DFT results

Ga4Al4N7P (Cm, #8), neutral vacancy on the aluminum sublattice (site 2 of 4), 32 atoms per supercell
functional: DFT (r2SCAN)
remark: doubtful: a label or description may not fit the structure that was computed
net spin moment of the cell: 0.375 μB
largest spin moment on one atom: 0.274 μB